Calculations on ZrTiNSe (space group P-6m2) with LAK yield an average DOS within approximately ±0.2 eV of the Fermi level of 0.424 states/eV per atom.

Calculations on Nb4Mo (space group I4/m) (+0.5% biaxial strain in the (001) plane) with GGA-PBEsol yield an average DOS within approximately ±0.2 eV of the Fermi level of 1.102 states/eV per atom, a strain energy per atom of 0.561 meV atom⁻¹ and a mean in-plane stress σ∥ (positive = tensile) of 1.272 GPa.

With PBEsol+SOC, we obtain for ScRu2Ga (space group Fm-3m) (on the lattice of ScCu2Ga) an average DOS within approximately ±0.2 eV of the Fermi level of 1.141 states/eV per atom and an average vF of 3.317 10⁵ m/s.

With r2SCAN-L, we obtain for Cu3Ga2Al (space group P4/mmm) an average DOS within approximately ±0.2 eV of the Fermi level of 0.266 states/eV per atom.